First-principles data

When tetragonal TiIrRhCd in I4̄m2 (on the lattice of TiIrRhIn) is calculated with HSE12, the minimum optical phonon frequency ω_min at the Γ point (imaginary modes negative) is 136.2 cm-1.